(100)-oriented Nb3N surface in Pnma, #62, 5.5 Å thick film | r2SCAN | specific surface energy 2.32 J m⁻²
(001)-oriented Ga2InPd8 surface in Immm, #71, 6.1 Å thick film | r2SCAN | specific surface energy 1.52 J m⁻²
(11-20)-oriented Al2EuGe2 surface in P-3m1, #164, 8.4 Å thick film | PET-OMat-S (machine-learned potential) | specific surface energy 0.78 J m⁻²
(100)-oriented Sn2Pb3SSe4 surface in I4/mmm, #139, 6.4 Å thick film | r2SCAN+rVV10 | specific surface energy 0.65 J m⁻²
(11-20)-oriented CrRbF6 surface in R-3, #148, 7.5 Å thick film | BLYP | specific surface energy 0.11 J m⁻²
(001)-oriented Ni4Rh5 surface in I4/mmm, #139, 5.5 Å thick film | PBEsol | specific surface energy 2.64 J m⁻²
(010)-oriented Ni3La3Ge2 surface in Cmcm, #63, 10.3 Å thick film | HISS (remark: doubtful: it includes the strain energy of another functional's geometry) | specific surface energy 0.86 J m⁻²
NiCu2Al in I-4m2, (100) surface, 9.1 Å film | MS-PBEl (remark: doubtful: it includes the strain energy of another functional's geometry) | specific surface energy 1.88 J m⁻²
(110)-oriented SnCu2SSe2 surface in Cmc21, #36, 11.8 Å thick film | PET-OMat-S (machine-learned potential) | specific surface energy 0.30 J m⁻²
(100)-oriented KH2N surface in P21212, #18, 9.2 Å thick film | PET-OMAD-S (machine-learned potential) | specific surface energy 0.17 J m⁻²
(101)-oriented ZrMgN2 surface in I41/amd, #141, 8.0 Å thick film | PBEsol | specific surface energy 1.64 J m⁻²
(100)-oriented Cu7Pd3 surface in C2/m, #12, 19.3 Å thick film | BEEF-vdW (remark: doubtful: it includes the strain energy of another functional's geometry) | specific surface energy 1.45 J m⁻²